DFT results

crystal & system & functional & remark & transition level above valence band of 4H-SiC (+2/0) [eV] & transition level below conduction band of 4H-SiC (+2/0) [eV] & transition level above valence band of amorphous SiO2 (+2/0) [eV] & transition level below conduction band of amorphous SiO2 (+2/0) [eV] \\
\hline
O vacancy near the SiO$_2$ interface on the polar faces of 4H-SiC (model 3) & 2.7 Å deep in amorphous SiO$_2$ measured from interface 1, SiO$_2$ on the (0001) Si face of 4H-SiC, site bonded to 2 Si atoms & HSE06 hybrid DFT & one site in one model; this method missed its lab check & 0.67 & 2.47 & 3.27 & 4.21 \\